{"formula": "lead bromide", "case": "two-dimensional structure", "xc": "HSE06@PBE", "electron affinity χ [eV]": 3.9}
{"formula": "Ge2PBr", "case": "two-dimensional structure, isotropic in-plane strain of -1%", "xc": "HSE03", "electron affinity χ [eV]": 4.1}